formula & space group & system & experiment & functional & remark & result \\
\hline
tetragonal Ag2AuTlTiS4 & P-42m, tetragonal & - & - & TPSS & - & mean atomic volume 26.1 Å³ per atom \\
InGaP2 & R3m & - & - & HSE06 & - & mean atomic volume 23.0 Å³ per atom \\
trigonal ZrNiAuAl & P-3m1, trigonal & - & - & HSE06 & - & E_f -0.65 eV atom⁻¹ \\
monoclinic PdNb2S4Te2 & C2/m, monoclinic & - & - & rVV10 & - & E_f -0.76 eV atom⁻¹ \\
ReRu2 & P63/mmc & - & - & r2SCAN & - & mean density of states in a window of roughly ±0.2 eV centred on EF 0.714 states/eV per atom; ħω_p (directional average) 7.197 eV; bare in-plane plasma frequency ωp,ab 7.394 eV; bare c-axis plasma frequency ωp,c 6.785 eV; direction-averaged ρλ 6.287 10⁻¹⁶ Ω m²; ρλ perpendicular to the c-axis 6.033 10⁻¹⁶ Ω m² \\
trigonal InAl5N4P2 & P3m1, trigonal & - & - & PBEsol & - & E_f -0.80 eV atom⁻¹ \\
tetragonal ordered CdS0.5Te0.5 & I-42d, tetragonal & - & - & r2SCAN & - & mean atomic volume 29.9 Å³ per atom \\
NiAu4In & P4/mmm & - & - & r2SCAN & - & E_f 0.01 eV atom⁻¹ \\
Rb2CuAuC4 & Pmmm & - & - & MS2 & - & ΔE_mix vs. P42/mmc RbCuC2 and P42/mmc RbAuC2 0.005 meV atom⁻¹ \\
NbMoCuAl3 & R3m & - & - & r2SCAN & - & mass density 6.364 g/cm3; average nearest-neighbour interatomic distance 2.568 angstrom; lattice constant a 5.078 angstrom; cell parameter along the c axis 11.68 angstrom; avg. NN distance at the Mo site (16 neighbors) 2.951 angstrom \\
orthorhombic Sr5CaAs4P2 & Amm2, orthorhombic & - & - & TM & - & mean atomic volume 28.8 Å³ per atom \\
SrTiP2O8 & C2/m & - & - & HSE06 & - & E_f -2.85 eV atom⁻¹ \\
monoclinic NaZrO3 & C2/m, monoclinic & - & - & PBEsol & - & ε(0) 16.2 \\
Zn2Hg4STe5 & P3m1 & - & - & PET-OMAD-S (machine-learned potential) & - & softest optical mode frequency at q = 0 (negative if unstable) 10.93 cm-1 \\
rhombohedral MgSc2ZrO6 & R3, rhombohedral & - & - & HSE06 & - & calculated smallest direct gap 6.185 eV \\
tetragonal ZrCo2Al & I4/mmm, tetragonal & - & ZrCo2Al (Fm-3m): saturation moment per atom 0.152 μB (at 4.2 or 5 K) & PBEsol & - & net spin moment 0.24 μ_B/atom \\
orthorhombic SrLaSi2 & Pmc21, orthorhombic & - & - & r2SCAN+SOC & - & E_f -0.64 eV atom⁻¹ \\
cubic ScZrRuZn & F-43m, cubic & - & - & PBEsol & - & ħω_p (directional average) 4.106 eV; direction-averaged ρλ 11.61 10⁻¹⁶ Ω m²; ν (Hill average) 0.365; polycrystalline longitudinal elastic wave velocity vl 5.110 km/s; polycrystalline transverse sound velocity 2.357 km/s; θD from elastic constants 306.6 K \\
orthorhombic HfWTi2C4 & Pmmm, orthorhombic & - & - & r2SCAN+SOC & - & mean density of states in a window of roughly ±0.2 eV centred on EF 0.319 states/eV per atom \\
KYSe2 & C2/m & - & - & LDA & - & mean atomic volume 27.5 Å³ per atom \\
Zr2Nb2CN3 & Cmmm & - & - & MS-B86bl & - & mean atomic volume 11.6 Å³ per atom \\
orthorhombic ZrSSe & Pmn21, orthorhombic & - & - & optB86b-vdW & - & calculated smallest direct gap 0.742 eV \\
rhombohedral SrCoF6 & R-3m, rhombohedral & - & - & LDA+U & - & net spin moment 0.62 μ_B/atom \\
δ-Pd2Al3 & P-3m1 & at 1.5 GPa & - & optB88-vdW & without LO-TO splitting & highest optical phonon frequency at Γ 326 cm-1 \\
orthorhombic BaTi2N3 & Immm, orthorhombic & on the lattice of CaTi2N3 & - & LDA & - & calculated VBM–CBM gap 0.00 eV \\
In2Al2N3As & R3m & - & - & MS0 & - & mean atomic volume 15.8 Å³ per atom \\
tetragonal CsRb2TaTe4 & I-42m, tetragonal & - & - & r2SCAN+D3(BJ) & - & average electron effective mass 0.80 mₑ \\
trigonal In3P2As & P3m1, trigonal & - & - & PBEsol+D3(BJ) & - & calculated VBM–CBM gap 0.17 eV \\
monoclinic SrZn2F6 & C2/m, monoclinic & - & - & vdW-DF-cx & - & mean atomic volume 14.7 Å³ per atom \\
MgCd2Zn5Se8 & P3m1 & - & - & r2SCAN & without LO-TO splitting & highest optical phonon frequency at Γ 325 cm-1 \\
tetragonal LuCoIn5 & P4/mmm, tetragonal & - & - & HSE06 & - & mean atomic volume 21.6 Å³ per atom \\
rhombohedral CdAlSbTe & R3m, rhombohedral & - & - & HSE06 & - & calculated smallest direct gap 1.683 eV \\